Simulation summary

Si(110), with one H on each top Si atom, reaction Si-H* + MoO2Cl2 → Si-(MoO2Cl2·H)*, 1.25 nm² cell by rev-vdW-DF2//r²SCAN+rVV10 (remark: not checked against measurements) => E(adsorbed products) − E(separated reactants) -0.46 eV
clean InP(111)A-(2×2) surface, reaction Zn(C2H5)2(g) → ZnC2H5* + C2H5* (dissociative adsorption; ZnC2H5 goes to the P atom and C2H5 to the In atom) at two bonded surface atoms (bare In and bare P), surface cell area 1.80 nm² by rev-vdW-DF2//r²SCAN+rVV10 (remark: r2SCAN+rVV10 missed its lab check on barriers) => barrier height referenced to the adsorbed state 0.20 eV, ETS relative to separated reactants -0.36 eV, reverse reaction barrier 1.36 eV, overall barrier height, largest energy difference between any state and a later, higher one 0.20 eV
HfSiO4 (I41/amd), vacancy of Hf, charge -3, spin 1/2, about Cs symmetry, nucleus: O with 1 Si at 1.63 Å and 2 Hf at 2.11 to 2.31 Å, 2.84 Å from the atom with the most spin, mean of 2 alike by r²SCAN on HSE06 geometries (remark: this charge is never the stable one; in a test radical the isotropic part was over 25% off the all-electron value) => ¹⁷O hyperfine coupling (Axx + Ayy + Azz)/3 -4.72 MHz, axial component of the ¹⁷O hyperfine tensor, (A∥ − A_iso)/2 -4.38 MHz
polar dissociation of an isolated SiH(NCO) molecule to Si(NCO)⁺ and H⁻ by electron impact by B2GP-PLYP-D3(BJ)//ωB97X-D3(BJ) (remark: not checked against measurements) => thermochemical threshold at 0 K 9.38 eV
TaCl₄(OCH₂CF₃)⁻(g) → TaCl₃(OCH₂CF₃)⁻(g) + Cl(g) by ωB97M-V//ωB97X-D3(BJ) (remark: not checked against measurements; far from the other functionals; spin-contaminated) => fragmentation energy at 0 K 4.38 eV
amorphous InGaZnO₄ quenched at 270 K/ps, O atom (bonded to 1 Ga and 3 Zn; 2.53 Å from the defect) at an O vacancy holding two H (charge 0; as two H on metals; the missing O was bonded to 1 In, 1 Ga and 2 Zn; nearest metals Ga at 1.8 Å, Zn at 2.0 Å, In at 2.2 Å, Zn at 2.3 Å and In at 3.6 Å) by HSE06 on r²SCAN geometries (remark: such values missed their lab check; a learned potential made the glass; the sign means little, as η is near 1) => ¹⁷O quadrupolar coupling constant C_Q -2.33 MHz
gas-phase ligand exchange Pt(MeCp)(CH3)3 + AlH3 → PtH(MeCp)(CH3)2 + AlH2(CH3) by r²SCAN-D4//ωB97X-D3(BJ) (remark: not checked against measurements) => 298 K enthalpy of the transition structure for elementary step 2 of 2 on the singlet PES relative to infinitely separated reactants -44.9 kJ/mol
gaseous C6H5FN (SMILES [NH]c1ccc(F)cc1) by ωB97M-V//ωB97X-D3(BJ) (remark: not checked against measurements) => adiabatic EA 1.57 eV
tetragonal LuPt₂Si₂ (I4/mmm, tetragonal), r²SCAN geometry by PBEsol + Boltzmann transport with a constant mean free path (remark: the same calculation in r2SCAN missed its lab check) => apparent carrier concentration from the magnitude of the mean Hall coefficient at 295 K 4.43 ×10²² cm⁻³, Hall mobility per nanometre of carrier mean free path (T = 295 K) 1.26 cm2/V·s
NH₃(ads) on θ-phase CuAl₂(001), Al termination, 1.46 nm² surface supercell by harmonic free energies on rev-vdW-DF2 (remark: not checked against measurements; rough, and ignores reactions) => equilibrium coverage at 200 °C and 10 Pa NH₃ 0.0 per nm², equilibrium coverage at 300 °C and 10 Pa NH₃ 0.0 per nm², equilibrium coverage at 400 °C and 10 Pa NH₃ 0.0 per nm²
Ta₂O₅ in the amorphous state, reaction Ta-O + NH3 → Ta-NH2 + H-O of one molecule with one Ta-O bond, for one representative 2.07 Å Ta–O bond, attacked Ta coordinated by 6 O, leaving O by 3 Ta, at 106° and 106° to the breaking bond by r²SCAN on r²SCAN+rVV10 geometries (remark: the same calculation in r2SCAN+rVV10 missed its lab check on reaction energies; a learned potential made the glass; other bonds change too; the search is unsure in glasses with a metal; the attacked bond doesn't fully break) => reaction energy relative to the gas-phase molecule and the pristine glass (negative = exothermic) 1.77 eV
first transition state in the aqueous oxidation of the Si-Ge bond of SiH2(OH)-GeH3 (a cluster model of SiGe) by peracetic acid, 3 further explicit waters, etchant at 1 mol/L, multistep oxidation; at this point: Si-O forms and 2 H transfers by B3LYP-D4/C-PCM => Si–Ge distance to the leaving group 2.416 Å, modulus of the imaginary frequency ωi 584 cm⁻¹, bond-forming Si–O distance 1.979 Å, forming bond–leaving group bond angle 90 °
HF₂⁻-induced Si–C bond scission in Si(OSiH₃)₃–CH₃ (low-k OSG cluster model) in aqueous solution, 3 additional explicit water molecules, 1 M etchant, associative mechanism by ωB97M-V/SMD//B3LYP-D4 (remark: this method missed its lab check) => G_rel of the reactant complex (RC) at 25 °C, with the infinitely separated reactants set to zero 32.7 kJ/mol, G_rel of the 1st TS (forming Si–F bond, 25 °C, zero at separated reactants) 59.7 kJ/mol, ΔG of the adduct intermediate with respect to the separate reactants at 25 °C 49.8 kJ/mol, relative free energy of TS2 at 25 °C (Si-C cleavage and H transfer, separated reactants taken as zero) 159.4 kJ/mol, G(product complex) − G(separated reactants) at 25 °C -90.4 kJ/mol
the reaction CCN* → C2* + N* on Si-terminated tetragonal WSi2(112) by optB88-vdW//rev-vdW-DF2 (remark: the same calculation in rev-vdW-DF2 missed its lab check; a much lower path may exist) => activation barrier relative to the adsorbed reactant 1.64 eV
monoclinic hafnium oxide (P2₁/c, monoclinic), W incorporated on the Hf sublattice, μ_tot(q = -2) = 2 μB, μ_tot(q = -3) = 1 μB, q = -2 in a metastable atomic configuration by r²SCAN (remark: one charge is never the lowest (negative U); the same atoms are lower as another defect; from an extrapolated curve; such values missed their lab check) => reorganisation energy λ for q = -3, starting at the q = -2 equilibrium geometry 2.78 eV
Pca2₁ ZrO₂ with 3.12% Ta on cation sites and 1.56% N on anion sites, cell and ions relaxed to zero stress, single Zr₃₁TaO₆₃N SQS cell, single-domain state, 1 along the long axis, 3 along P measured from the fluorite phase by GGA-PBEsol (remark: not checked against measurements) => piezoelectric stress constant e33 -1.51 C/m2, piezoelectric stress constant e31 -1.67 C/m2, piezoelectric stress constant e32 -1.83 C/m2, piezoelectric stress constant e15 -0.29 C/m2, piezoelectric stress constant e24 0.80 C/m2
cyclo[C(CHCH)CHCHCHCH]* → cyclo[C(CCH)CHCHCHCH]* + H* on Al/Co-terminated CoAl(110) by optB88-vdW//rev-vdW-DF2 (remark: the same calculation in rev-vdW-DF2 missed its lab check) => activation barrier relative to the adsorbed reactant 0.78 eV
initially clean, siloxane-terminated α-quartz SiO₂(0001) surface after adsorption of 1.4 HCl molecules per nm², surface unit cell of 1.44 nm² by r²SCAN+rVV10 (remark: a rebuilt layer, which a real surface needn't reach) => avg. Bader partial charge prior to modification, surface O binding 1 added H -1.68 e, final-state mean Bader charge of surface oxygen bonded to 1 added H -1.49 e, mean O–Si back-bond length before modification, for back bonds that stay intact, surface O bonded to 1 of the added H 1.623 Å, dbb(O–Si), mean over intact back bonds, after modification, surface O bonded to 1 added H 1.601 Å
amorphous oxide with a metal composition of In:Ga:Zn = 1:1:2, O atom (bonded to 1 In, 2 Ga and 1 Zn; to 1 In and 2 Ga without the defect; 4.00 Å from the defect) at an O vacancy holding one H (charge -1; as H on metal; the missing O was bonded to 2 Ga and 1 Zn; nearest metals Ga at 1.6 Å, Zn at 2.0 Å, In at 3.0 Å, Zn at 3.2 Å and Zn at 3.4 Å) by r²SCAN (remark: such values missed their lab check; a learned potential made the glass; it may ionize in a larger cell; metals trap two of the electrons, and in HSE06 such forms are almost never as stable as charge +1; includes a lasting rearrangement of the glass; the sign means little, as η is near 1) => ¹⁷O quadrupolar coupling constant C_Q -3.94 MHz, EFG asymmetry parameter η 0.98
V_O+2H complex in a-GaZnO (Ga:Zn = 1:5), site-averaged by DD-PBE0 + transition-state theory with r²SCAN prefactors (remark: a learned potential made the glass; not checked against measurements) => log10 rate constant (s⁻¹) for the lowest-barrier formation of H₂ from two metal-bound H, q = 0, T = 100 °C -11.8, log10 rate constant (s⁻¹) for the lowest-barrier formation of H₂ from two metal-bound H, q = 0, T = 250 °C -4.5, log10 rate constant (s⁻¹) for the lowest-barrier formation of H₂ from two metal-bound H, q = 0, T = 400 °C -0.4
the gas-phase dissociative electron attachment e⁻ + PtMe(cod) → PtMe⁻ + cod, cod: 1,5-cyclooctadiene by PBE0-D3(BJ)//ωB97X-D3(BJ) (remark: not checked against measurements) => thermochemical threshold at 0 K 0.87 eV
beta-Ga2O3 (C2/m), Pt on Ga's site, on the Ga site with 6 O neighbours at a mean 2.00 Å, net spin 1 μB at charge 0 and 0 μB at charge -1 by r²SCAN (remark: one charge would lose its carrier to a band; the host also self-traps holes; from an extrapolated curve; such barriers missed their lab check, and real ones can be far lower) => Marcus barrier for hole capture in charge state -1 0.90 eV
bare Ru(0001), reaction Hf(MeCp)2Me(OMe) → C14H19HfO* + H* (by C-H scission; Hf(MeCp)2Me(OMe) = methoxo(methyl)bis(methylcyclopentadienyl)hafnium) at a full inhibitor layer of (dimethylamino)trimethylsilane (bound by SiMe3(NMe2) → SiC5H14N* + ½ H2; 1.9 per nm²), less one molecule per cell,, 1.57 nm² cell, gas at 10 Pa by transition-state theory on rev-vdW-DF2//r²SCAN+rVV10 (remark: not checked against measurements; an unconfirmed saddle; other bonds change too; the inhibitors move aside, over an unknown barrier; with estimated vibrations) => log kb (base 10, backward reaction, s⁻¹) at 250 °C 2.3, log10 of the reaction probability at 250 °C 0.0
gas-phase reaction Ir(EtCp)(chd) → Ir(EtCp) + chd, chd: 1,3-cyclohexadiene by ωB97M(2)//PBE0-D3(BJ) (remark: not checked against measurements) => bond strength as the dissociation enthalpy at T = 298 K 497.0 kJ/mol